Calculated properties

Ag$_2$In [Cmcm, no. 63]; r²SCAN; G 27.1 GPa; Young's modulus of elasticity 73.5 GPa; Poisson coefficient 0.35; crystallographic density D$_x$ 9.67 g/cm^3; bulk modulus under hydrostatic loading 84.2 GPa; universal anisotropy index (5G_V/G$_R$ + K$_V$/K$_R$ − 6) 0.12
nickel thiogallate (NiGa$_2$S$_4$) [P$\bar{3}$m1, no. 164]; r2SCAN+rVV10; mean combined spin moment of each Ni atom and the polarization it induces 2 μ_B
AgSbOS [P2$_1$, no. 4], 121Sb Mössbauer spectrum; r²SCAN; mean isomer shift δ with respect to InSb -4.02 mm/s
C$_{26}$H$_{18}$Cl$_6$FeN$_{10}$S$_2$ [P$\bar{1}$, no. 2]; r2SCAN+rVV10 shifted to the HSE06 gap; theoretical absorption edge offset above E$_g$ 0.02 eV; photon energy hν at the 10 per micron onset of direct absorption 2.86 eV; α$_{dir}$(589 nm) 0.00 per μm; η$_{max}$ of an ideal 0.5 μm thick solar cell (direct transitions only) 9.1 %
FeScO$_3$ [Pnma, no. 62]; r2SCAN+U; cell volume per atom 10 Å3/atom
Cu2InGe [P21/m]; r²SCAN; free-carrier plasma frequency 6.88 eV; rms Fermi velocity ⟨v_F²⟩^(1/2) 9.89 ×10⁵ m/s; ρ$_{0λ}$ product 10.9 ×10⁻¹⁶ Ω m²; minimum unscreened plasma frequency 6.35 eV; largest intraband plasma frequency 7.54 eV; product of resistivity and electron mean free path along the most favourable axis 9.20 ×10⁻¹⁶ Ω m²
Y3Mg3PdGe2 [P-62m]; r²SCAN; Y 4d contribution to N(E$_F$) in states per eV per Y atom 0.45; Pd 4d contribution to N(E$_F$) in states per eV per Pd atom 0.063; Ge 4s contribution to N(E$_F$) in states per eV per Ge atom 0.003; Ge 4p contribution to N(E$_F$) in states per eV per Ge atom 0.16
K$_5$AsS$_4$F$_2$ [Amm2, no. 38]; r2SCAN+rVV10; cell volume per atom 27 Å3/atom
HfPdZn$_{11}$ [C2/m, no. 12]; r²SCAN; N(E$_F$) 0.25 per eV per atom
Na$_2$LiMnH$_6$ [Fm$\bar{3}$m, no. 225]; r²SCAN; cell volume per atom 9 Å3/atom
TaV$_4$Mo$_5$ [P4/mmm, no. 123]; r²SCAN; N(E$_F$) 0.66 per eV per atom
HfOs [Pm$\bar{3}$m, no. 221]; r²SCAN; n(Hf 5d) per atom summed over filled states 3.0; centre of gravity of the occupied Hf 5d states with respect to the Fermi energy -3.33 eV; n(Os 5d) per atom summed over filled states 7.0; centre of gravity of the occupied Os 5d states with respect to the Fermi energy -3.02 eV